formula, case, functional, remark, result
"SiOCH, modeled as methylated amorphous SiO₂ with 2.8 Si-CH₃ and 1.4 OH per nm²", "reaction O-[C3H9Si]* + Ir(acac)3 → O-Ir(acac)2* + [C3H9Si]acac (Ir(acac)3 = tris(acetylacetonato)iridium) at a full inhibitor layer of (dimethylamino)trimethylsilane (bound by SiMe3(NMe2) + H* → SiC3H9* + C2H7N; 0.7 per nm²), supercell area of 1.45 nm²", ωB97M-V//r²SCAN+rVV10, "not checked against measurements; crowded by its periodic images; from a constrained structure, not a true saddle; one patch of a glass that a learned potential made; the slab may have a lower form", activation barrier (from the adsorbed state) 3.98 eV
"Si(100)-(2×1), with one H on each dimer atom", "reaction Si-H* + Ru(dmbd)(CO)3 → Si-Ru(CO)3(dmbd·H)* (Ru(dmbd)(CO)3 = tricarbonyl(2,3-dimethylbutadiene)ruthenium), 1.18 nm² cell", r²SCAN+rVV10, this method missed its lab check on barriers; the saddle may be that of another motion, activation barrier (from the adsorbed state) 1.47 eV; transition-state energy (relative to the separated reactants) 0.91 eV